TiSrC [C2/m] / DFT (r2SCAN) (remark: the magnetic order is undecided) / largest local moment 0.10 μ_B / magnetisation μ_0M 0.04 T / unsigned degree of spin polarisation at E_F 5 %
PdMn3F8 [R-3] / r2SCAN+U / largest local moment 4.26 μ_B / magnetisation μ_0M 1.04 T / lowest energy among non-FM spin configurations, referenced to FM -44 meV per magnetic atom
LiCoBr2F [P21/m] / r2SCAN+U (remark: the magnetic order is undecided) / largest local moment 2.67 μ_B / magnetisation μ_0M 0.18 T / lowest energy among non-FM spin configurations, referenced to FM 0.0 meV per magnetic atom
MoTiCrO6 [P42nm] / r2SCAN+U / largest local moment 2.41 μ_B / magnetisation μ_0M 0.49 T / lowest energy among non-FM spin configurations, referenced to FM 12.3 meV per magnetic atom
Zn7Mn2Mg3K3P9 [Cm] / DFT (r2SCAN) / largest local moment 3.95 μ_B / magnetisation μ_0M 0.00 T / lowest energy among non-FM spin configurations, referenced to FM -124 meV per magnetic atom
MnBiSiO5 [C2/c] / DFT (r2SCAN) / largest local moment 3.17 μ_B / magnetisation μ_0M 0.00 T / lowest energy among non-FM spin configurations, referenced to FM -4.5 meV per magnetic atom
Mn2CoS3 [I-42d] / r2SCAN+U+rVV10 / largest local moment 4.26 μ_B / magnetisation μ_0M 0.19 T / lowest energy among non-FM spin configurations, referenced to FM -129 meV per magnetic atom
LiMn2FeO4 [Ama2] / r2SCAN+U / largest local moment 3.92 μ_B / magnetisation μ_0M 0.00 T / lowest energy among non-FM spin configurations, referenced to FM -233.5 meV per magnetic atom
TiGe3N5 [P21/m] / DFT (r2SCAN) (remark: the magnetic order is undecided) / largest local moment 0.26 μ_B / magnetisation μ_0M 0.01 T / unsigned degree of spin polarisation at E_F 5 % / lowest energy among non-FM spin configurations, referenced to FM 0.0 meV per magnetic atom
CuFeSc2O6 [C2/m] / r2SCAN+U / largest local moment 3.86 μ_B / magnetisation μ_0M 0.00 T / lowest energy among non-FM spin configurations, referenced to FM -82 meV per magnetic atom
Pd2AuGaO5 [C2/m] / DFT (r2SCAN) / largest local moment 0.26 μ_B / magnetisation μ_0M 0.02 T / unsigned degree of spin polarisation at E_F 33 % / lowest energy among non-FM spin configurations, referenced to FM -7 meV per magnetic atom
V2Sc5MgLiN8 [P3m1] / DFT-PBEsol (remark: the magnetic order is undecided) / largest local moment 0.40 μ_B / magnetisation μ_0M 0.00 T / unsigned degree of spin polarisation at E_F 0.00 % / lowest energy among non-FM spin configurations, referenced to FM -2 meV per magnetic atom
MnSr3O5 [P4/mmm] / r2SCAN+U / largest local moment 2.50 μ_B / magnetisation μ_0M 0.00 T / lowest energy among non-FM spin configurations, referenced to FM -73 meV per magnetic atom
RuCrY [Imma] / DFT (r2SCAN) / largest local moment 2.96 μ_B / magnetisation μ_0M 0.08 T / unsigned degree of spin polarisation at E_F 10 % / lowest energy among non-FM spin configurations, referenced to FM -240 meV per magnetic atom
LaV3SiBi [Pmmn] / DFT (r2SCAN) (remark: the magnetic order is undecided) / largest local moment 1.68 μ_B / magnetisation μ_0M 0.00 T / unsigned degree of spin polarisation at E_F 0.00 % / lowest energy among non-FM spin configurations, referenced to FM -1 meV per magnetic atom
MoMn2MgO6 [P1] / r2SCAN+U / largest local moment 4.08 μ_B / magnetisation μ_0M 0.00 T / lowest energy among non-FM spin configurations, referenced to FM -17 meV per magnetic atom
Zn3Pd2Co2 [I4/mmm] / DFT (r2SCAN) / largest local moment 1.93 μ_B / magnetisation μ_0M 0.46 T / unsigned degree of spin polarisation at E_F 25 % / lowest energy among non-FM spin configurations, referenced to FM 5 meV per magnetic atom
CuMnVO4 [Pnma] / r2SCAN+U+rVV10 / largest local moment 4.09 μ_B / magnetisation μ_0M 0.00 T / lowest energy among non-FM spin configurations, referenced to FM -32 meV per magnetic atom
pyrochlore In2Mn2O7 / DFT (r2SCAN) / largest local moment 2.55 μ_B / magnetisation μ_0M 0.61 T / lowest energy among non-FM spin configurations, referenced to FM 8.9 meV per magnetic atom
FeCoBa4N4 [P21/m] / DFT (r2SCAN) / largest local moment 1.61 μ_B / magnetisation μ_0M 0.00 T
LaBaO2 [R-3m] / DFT (r2SCAN) (remark: the magnetic order is undecided) / largest local moment 0.32 μ_B / magnetisation μ_0M 0.00 T / unsigned degree of spin polarisation at E_F 13 % / lowest energy among non-FM spin configurations, referenced to FM 0.0 meV per magnetic atom
CaNiScO4 [P21/c] / r2SCAN+U (remark: the magnetic order is undecided) / largest local moment 1.61 μ_B / magnetisation μ_0M 0.00 T / lowest energy among non-FM spin configurations, referenced to FM 0.0 meV per magnetic atom
Sc2PaC2 [P-3m1] / DFT (r2SCAN) / largest local moment 0.05 μ_B / magnetisation μ_0M 0.06 T / unsigned degree of spin polarisation at E_F 17 %
Ga2MnSrO6 [I41/a] / r2SCAN+U (remark: the magnetic order is undecided) / largest local moment 2.63 μ_B / magnetisation μ_0M 0.26 T / lowest energy among non-FM spin configurations, referenced to FM 0.0 meV per magnetic atom